Computed values

SiMe3(NMe2) adsorbed on fluorinated anatase TiO2(101), with 5.2 terminal F and 5.2 bridging F per nm², associative (non-dissociative) adsorption at 0.86 nm⁻²
functional: r2SCAN+rVV10
remark: not checked against measurements; the gap nearly closes, so it's sensitive to the cell and method
adsorption energy (negative if bound): -0.87 eV

thiophene adsorbed on bare RuAl(110), associative (non-dissociative) adsorption at 1.00 nm⁻²
functional: rev-vdW-DF2
remark: the same calculation in r2SCAN+rVV10 missed its lab check; at best metastable, as a reacted form is lower in r2SCAN+rVV10
adsorption energy (negative if bound): -1.94 eV

BuPO3H2 adsorbed on bare monoclinic WO3(001), associative (non-dissociative) adsorption at 0.92 nm⁻²
functional: HSE06-D3//r2SCAN+rVV10
remark: not checked against measurements
adsorption energy (negative if bound): -2.37 eV

EtOH adsorbed on dried amorphous SiO2, with strained, exposed Si and 1.4 free OH per nm², associative (non-dissociative) adsorption at 0.69 nm⁻²
functional: HSE06-D3//r2SCAN+rVV10
remark: the same calculation in r2SCAN+rVV10 missed its lab check; one small patch, and a learned potential made the glass; the surface is metastable, as it has a lower form
adsorption energy (negative if bound): -1.40 eV

adsorbed H₂O on a hydroxylated α-Al₂O₃(11̄02) slab with 4.1 terminal OH and 4.1 bridging OH per square nanometre, associative (non-dissociative) adsorption at 0.82 nm⁻²
functional: rev-vdW-DF2//r2SCAN+rVV10
remark: not checked against measurements
adsorption energy (negative if bound): -1.83 eV

SiH₂Cl₂ + bare rutile SnO₂(110) system, associative (non-dissociative) adsorption at 0.78 nm⁻²
functional: r2SCAN+rVV10
remark: not checked against measurements; depends on the slab's thickness; at best metastable, as a reacted form is lower in r2SCAN+rVV10
adsorption energy (negative if bound): -1.15 eV

atomic Cl on OH-terminated amorphous HfO₂ (6.7 OH nm⁻²), adsorbate loading of 0.84 per nm²
functional: rev-vdW-DF2//r2SCAN+rVV10
remark: not checked against measurements; one small patch, and a learned potential made the glass
adsorption energy (negative if bound): -1.48 eV
binding energy relative to ½ Cl₂ (negative = more stable than ½ Cl₂): -0.06 eV

SiClI₃* on Si-terminated TiSi(210) (cell axes b < c < a)
functional: RPBE//rev-vdW-DF2
remark: the same calculation in rev-vdW-DF2 missed its lab check; an adsorbate has partly split; some starts fell apart, so it may be short-lived
adsorption energy E_ads (negative = bound): -0.81 eV
formation energy ΔE_f with respect to gaseous HCl, SiH₄, HI and H₂: -3.21 eV

adsorbed atomic nitrogen on (0001)-oriented Ru bearing a complete hydrogen adlayer in fcc hollows, adsorbate loading of 0.99 per nm²
functional: RPBE
remark: not checked against measurements; at best metastable, as a reacted form is lower in r2SCAN+rVV10; a bond of the surface opens
adsorption energy (negative if bound): -3.99 eV
binding energy relative to ½ N₂ (negative = more stable than ½ N₂): 1.07 eV

AlBr₃ on Al-terminated Al₃Ta(110)
functional: rev-vdW-DF2
remark: this method missed its lab check
adsorption energy E_ads (negative = bound): -2.43 eV
formation energy relative to Al(s), HBr(g) and H₂(g): -5.43 eV

aniline adsorbed on bare Si(100), with buckled dimers (p(2×2)), associative (non-dissociative) adsorption at 0.85 nm⁻²
functional: ωB97M-V//r2SCAN+rVV10
remark: the same calculation in r2SCAN+rVV10 missed its lab check
adsorption energy (negative if bound): -2.52 eV

atomic Br adsorbed on Si-terminated C49-TiSi2(021) (axes a < c < b)
functional: r2SCAN+rVV10//rev-vdW-DF2
remark: the same calculation in rev-vdW-DF2 missed its lab check
adsorption energy E_ads (negative = bound): -3.40 eV
formation energy with HBr(g) and H₂(g) as reference states: -1.71 eV

atomic H adsorbed on Si0.5Ge0.5(100)-(2×1), with one Cl on each dimer atom, adsorbate loading of 0.82 per nm²
functional: RPBE-D3//r2SCAN+rVV10
remark: not checked against measurements; one random arrangement of the alloy; a bond of the surface opens
adsorption energy (negative if bound): -1.50 eV
binding energy relative to ½ H₂ (negative = more stable than ½ H₂): 0.79 eV

Ni(acac)2 adsorbed on Al/Ni-terminated NiAl(110) precovered with 2.4 CH3 per nm², 1.64 nm² cell, acac: acetylacetonate
functional: rev-vdW-DF2
remark: this method missed its lab check on clean surfaces
adsorption energy E_ads (negative = bound): -1.79 eV
adsorption energy relative to that on the clean surface (positive = destabilized): -0.02 eV

BuNH2 adsorbed on bare Co(0001), associative (non-dissociative) adsorption at 1.19 nm⁻²
functional: r2SCAN+rVV10
remark: this method missed its lab check
adsorption energy (negative if bound): -1.44 eV

Y(EtCp)3 adsorbed on bare Cu(111), associative (non-dissociative) adsorption at 0.67 nm⁻²
functional: r2SCAN+rVV10
remark: this method missed its lab check
adsorption energy (negative if bound): -1.64 eV

AlCl₃ on fluorinated cubic bixbyite In₂O₃(111) with F_br at 3.4 nm⁻², associative (non-dissociative) adsorption at 0.56 nm⁻²
functional: ωB97M-V//r2SCAN+rVV10
remark: not checked against measurements; counts from the monomer, though the vapour can be largely dimers; a bond of the surface opens
adsorption energy (negative if bound): -2.83 eV

O₂ adsorption complex on hydroxylated wz-ZnO(101̄0) (3.0 terminal OH/nm², 3.0 bridging OH/nm², 3.0 H₂O/nm²), associative (non-dissociative) adsorption at 0.75 nm⁻²
functional: ωB97M-V//r2SCAN+rVV10
remark: not checked against measurements
adsorption energy (negative if bound): -0.16 eV

phenol adsorbed on bare Rh(111), associative (non-dissociative) adsorption at 1.01 nm⁻²
functional: rev-vdW-DF2
remark: the same calculation in r2SCAN+rVV10 missed its lab check
adsorption energy (negative if bound): -2.49 eV

AcOH adsorbed on the bare GaN(101̄0) surface, associative (non-dissociative) adsorption at 1.01 nm⁻²
functional: RPBE-D3//r2SCAN+rVV10
remark: not checked against measurements; at best metastable, as a reacted form is lower in r2SCAN+rVV10
adsorption energy (negative if bound): -1.16 eV

cyclic CH₂CH₂CH₂CHCH adsorbed on the Mo(321) surface
functional: optB88-vdW//rev-vdW-DF2
remark: the same calculation in rev-vdW-DF2 missed its lab check
adsorption energy E_ads (negative = bound): -1.86 eV
formation energy with CH₄(g) and H₂(g) as reference states: 2.94 eV

EtOH adsorbed on a free monolayer of MoS2, coverage 0.72 per nm², intact
functional: HSE06-D3//r2SCAN+rVV10
remark: not checked against measurements
adsorption energy (negative if bound): -0.35 eV

HF on bare WC(0001) (W termination), associative (non-dissociative) adsorption at 1.14 nm⁻²
functional: r2SCAN+rVV10
remark: this method missed its lab check
adsorption energy (negative if bound): -0.44 eV

Sn(NMe2)4 adsorbed on Ge(100)-(2×1), with one Cl on each dimer atom, associative (non-dissociative) adsorption at 0.78 nm⁻²
functional: rev-vdW-DF2//r2SCAN+rVV10
remark: not checked against measurements; the gap nearly closes, so it's sensitive to the cell and method; at best metastable, as a reacted form is lower in r2SCAN+rVV10
adsorption energy (negative if bound): -0.61 eV